At the r2SCAN level, the ordered Mg0.5Cd0.5Te (110) surface (space group Pmc21) (thickness t = 15.8 Å) shows a surface energy of 0.3 J/m2.
At the PBEsol level, the PdSr2 (101) surface (space group I4/mcm) (thickness t = 10.1 Å) shows a surface energy of 0.5 J/m2.
At the PBEsol level, a Sr_La center in NiRu3La2 (space group R-3m) (substituted fraction x = 1/8) shows a substitution energy of 1.3 eV.
At the HSE06 level, Cd3Hg3S4Se2 (space group P1) shows a volume of 27 Å³/atom.
At the HSE06 level, a neutral Pb vacancy (4-fold site) in PtPb3Bi (space group P42/mnm) (40-atom cell) shows a density of states within about 0.4 eV of the Fermi level of 0.387 states/eV per atom.
At the PBEsol level, a (100) film of CuAgW (≈11 Å thick, Ag → Ru substitution at the outermost Ag sites) shows a work function of 4.8 eV.
According to GW (G₀W₀@r2SCAN), an As_Cu center in wurtzstannite ZnCu2SiSe4 (substituted fraction x = 1/8) has a calculated widest gap near the Fermi level of 1.312 eV and a calculated gap between filled and empty levels of 1.312 eV. When undoped ZnCu2SiSe4 (orthorhombic, wurtzite-derived, Pmn21) is measured, the band gap is 2.2 eV.
According to HSE06, HgGeTe (space group P3m1) has a density of states within about 0.4 eV of the Fermi level of 0.206 states/eV per atom.
According to LDA, Cl substituting for P (site 3 of 4) in β-ZnP2 (space group P21/c) (1 in 16) (remark: doubtful: it includes the strain energy of another functional's geometry) has a substitution energy of 0.4 eV.
At the revPBE0 level, ordered Cu2SiTe2.5Se0.5 (space group P1) (remark: doubtful: it includes the strain energy of another functional's geometry) shows an energy of mixing from Cu2SiSe3 and Cu2SiTe3 in the Cc structure of 21.54 meV/atom.
At the SevenNet-l3i5 (machine-learned potential) level, ZnCaGe (space group P-62m) shows a volume of 21 Å³/atom.
According to PBEsol, a Bi_Sn center in A15 SnNb3 (substituted fraction x = 1/8) has a density of states within about 0.4 eV of the Fermi level of 1.130 states/eV per atom.